Simulation summary

compound	space group	system	theory	result
CoZr3Ni2Si3	P3m1	-	GGA-PBE	a-axis length 3.964 Å; lattice parameter c 11.10 Å; crystallographic density Dx 5.873 g/cm^3; average nearest-neighbour interatomic distance 2.476 Å; shortest center-to-vertex distance in the Si coordination polyhedron 2.419 Å; longest Si–X distance (X = first-shell neighbor) 2.911 Å
CoPdNi	P3m1	-1% biaxial strain in the (11-20) plane	GGA-PBE	a-axis length 2.618 Å; lattice parameter c 6.233 Å; crystallographic density Dx 9.967 g/cm^3; average nearest-neighbour interatomic distance 2.491 Å; shortest center-to-vertex distance in the Ni coordination polyhedron 2.427 Å; longest Ni–X distance (X = first-shell neighbor) 2.659 Å